fluorinated wurtzite-phase ZnO(10-10) in a rearranged configuration with surface fluorine, at an adsorbed HF loading of 4.5/nm², reaction HF(g) → HF(surface, split or whole), surface area of 1.34 nm² per cell | RPBE//r2SCAN+rVV10 (remark: not checked against measurements; a rebuilt layer, which a real surface needn't reach) | ΔEr averaged over coverage from 0 to this value -0.18 eV | mean energy of reaction for raising the coverage from 3.0 per nm² to this value -0.68 eV
ferroelectric orthorhombic hafnia, substitutional nitrogen on the oxygen site adjacent to substitutional nitrogen on the oxygen site, charge -1, spin 1/2, on the O site with 3 Hf at a mean 2.10 Å and the O site with 4 Hf at a mean 2.18 Å, about C1 symmetry, nucleus: N with 3 Hf at 2.10 to 2.17 Å, part of the defect and with the most spin | r2SCAN on HSE06 geometries (remark: this charge is never the stable one; the electron may be partly the host's own) | ¹⁴N quadrupole coupling constant e²qQ/h 5.74 MHz | net spin within the atom's Voronoi cell 0.793 electrons
3C-SiC (F-43m), Ni on Si's site, 3C polytype, charge 0, spin 1, about Cs symmetry, nucleus: C with 4 Si at 1.88 to 1.89 Å, 4.76 Å from the atom with the most spin, mean of 4 alike | hybrid DFT (HSE06) | isotropic ¹³C hyperfine coupling constant 5.39 MHz | axial component b of the carbon-13 hyperfine tensor (A∥ = a + 2b) 1.22 MHz | net spin within the atom's Voronoi cell 0.021 electrons | s contribution to the site's PAW-sphere spin magnetisation 0.002 electrons | atomic p spin population ρp (PAW sphere) 0.012 electrons
the gas-phase protolysis Si(CH3)2(OCH3)2 + CH3OH → Si(CH3)(OCH3)3 + CH4 | ωB97M-V//ωB97X-D3(BJ) | κ_Eck at 100 °C for the highest-lying TS 2.2 | κ_Eck at 200 °C for the highest-lying TS 1.6 | κ_Eck at 300 °C for the highest-lying TS 1.4 | κ_Eck at 400 °C for the highest-lying TS 1.2
AlSb (F-43m) with Si on 6.25% of the Al sites (1.1×10²¹ cm⁻³), periodic array of neutral dopants, at the undoped r2SCAN+rVV10 lattice, no spin-orbit coupling | LAK on r2SCAN geometries (remark: not checked against measurements) | calculated band gap Eg of the undoped host 1.645 eV
Zn-Si codoped zincblende Al0.67Sc0.33N with 4.17% and 4.17% of the cations replaced, respectively, cell and ions relaxed to zero stress, single Al28Sc16Si2Zn2N48 SQS cell | r2SCAN+rVV10 | effective coordination number (ECN) of Al 4.0 | average bond length lav of Al 1.909 Å | effective coordination number (ECN) of Sc 4.0 | average bond length lav of Sc 2.069 Å | effective coordination number (ECN) of Zn 4.0 | average bond length lav of Zn 2.037 Å
AlH3(N(CH3)3)(a) → AlH2(N(CH3)3)(a) + H(a) on Ni2Al3 (10-11) with Al termination | rev-vdW-DF2 | Al–H distance in the transition state, breaking bond 2.98 Å | magnitude of the TS imaginary frequency with the slab atoms held fixed 392 cm⁻¹ | net charge on the adsorbate at the saddle point (Bader partitioning) -1.29 e | ZPE difference between transition state and initial state -0.10 eV
Al/P co-substituted anatase TiO2 with 1 Al and 1 P on the Ti sublattice per 16 f.u., stress-free P1 cell, most stable atomic arrangement found, axes from the ideal anatase lattice (a ≤ b), evaluated for a single domain at 0 K with strain clamped | DFT (LDA) (remark: the same calculation in r2SCAN+rVV10 missed its lab check; the cell is polar, so this may be a frozen ferroelectric's response) | static dielectric constant along a 39.6
initially bare ZrN(100), after adsorbing 9.5 S per nm², removal of one surface atom as Zr(g), 0.84 nm² cell | r2SCAN+rVV10 (remark: not checked against measurements; a rebuilt layer, which a real surface needn't reach; an upper bound; the slab may be too thin) | E_rem, lowest value among the sites found, any ligands sourced from the surface 11.66 eV
Ge (Fd-3m) with Cd on 1.56% of the Ge sites (6.8×10²⁰ cm⁻³), periodic array of neutral dopants, at the undoped r2SCAN lattice, no spin-orbit coupling, conduction band edge taken at L | HSE06 on r2SCAN geometries (remark: this method missed its lab check; the band is ill-defined at some k-points; the Fermi level is uncertain) | optical band gap widening 0.569 eV
amorphous SrTiO3, reaction Ti-O + NH3 → Ti-NH2 + H-O of one molecule with one Ti-O bond, mean over 3 typical bonds | r2SCAN on r2SCAN+rVV10 geometries (remark: barely checked against measurements; a learned potential made the glass; probably about 0.2 eV too low, to judge by coupled cluster on molecules; the search is unsure in glasses with a metal; at some sites the attacked bond doesn't fully break) | transition-state energy relative to the gas-phase molecule and pristine glass 2.16 eV
wurtzite aluminum nitride, substitutional carbon on the nitrogen site adjacent to substitutional sulfur on the nitrogen site, charge +1, spin 1/2, about Cs symmetry, nucleus: Al with 4 N at 1.88 to 1.90 Å, 4.76 Å from the atom with the most spin, mean of 2 alike | PBEsol on HSE06 geometries (remark: the isotropic part lacks core polarization) | isotropic hyperfine parameter a for ²⁷Al 3.91 MHz | ²⁷Al dipolar hyperfine coupling b (A∥ = a_iso + 2b) 1.25 MHz
rhombohedral InGaZnO4 (R3m) with Re substituting for 11.1% of the In (1.4×10²¹ dopants per cm³), crystal with separate Ga and Zn layers, neutral dopants in a periodic supercell, undoped r2SCAN lattice parameters, without SOC | DFT (r2SCAN) (remark: not checked against measurements) | calculated ε̄_d(maj) − EV of the in-gap Re d level, majority spin 0.91 eV | calculated onset of the majority-spin Re d-derived gap states above the VBM 0.75 eV | calculated upper edge of the majority-spin Re d in-gap level relative to the VBM 0.99 eV | electron filling of the spin-majority Re d-derived gap level 100 % | percentage of the majority-spin Re d level in the gap residing on Re 66 %
clean strained-Si (001) surface (2×1, −3.0% in-plane strain), reaction 2 As (top layer) → As2(g) + a dimer vacancy (desorption of a group V dimer) at the two atoms of one dimer (bare As and bare As), A = 2.22 nm² per surface cell | HSE06-D3(BJ)//r2SCAN+rVV10 (remark: not checked against measurements) | overall reaction energy, products separated 5.31 eV
perovskite SrHfO3 with 2 K for Sr and 1 O vacancy in 8 formula units, lowest arrangement found, stress-free, space group Pm | DD-PBE0 on r2SCAN+rVV10 geometries (remark: not checked against measurements) | calculated E_gap 4.8 eV
cubic tantalum monocarbide (#225), vacancy-assisted osmium migration, substitutional on the Ta site, paired with V_Ta | optB86b-vdW on r2SCAN geometries (remark: not checked against measurements) | binding energy of the solute–vacancy pair (positive values mean binding) 0.29 eV